First-principles data

r²SCAN gives NpO(PO₄) [#62] a ΔH_f of -2.85 eV/atom.

r2SCAN+rVV10 gives K₃Y₂InSe₆ [#12] a ΔH_f of -1.71 eV/atom.

r2SCAN+rVV10 gives Hg₃Se₂Br₂ [#12] a ΔH_f of -0.44 eV/atom.

r²SCAN gives PdTe [#44] a ΔH_f of -0.29 eV/atom. When PdTe (kotulskite, P63/mmc) is measured, the formation enthalpy is -37.7 kJ/mol (298.15 K).

r²SCAN predicts that La3Ru2Ga7 [Cmmm] has a ΔH_f of -0.59 eV/atom.

r2SCAN+rVV10 gives (C₄H₄N₂)(C₄H₄O₄) [#2] a ΔH_f of -0.37 eV/atom.

r²SCAN predicts that Ba3InAlSi2 [Imm2] has a ΔH_f of -0.49 eV/atom.

r²SCAN gives RhPd₂Al₂ [#65] a ΔH_f of -0.89 eV/atom.